| Formula | Space group | Method | Remark | Formation energy referenced to the P21/m phases of BiAs3S6 and BiP3S6 [meV/atom] |
|---|---|---|---|---|
| monoclinic As2BiPS6 | Pm | rVV10 | doubtful: the cell and its end members may not have kept one structure | -0.880 |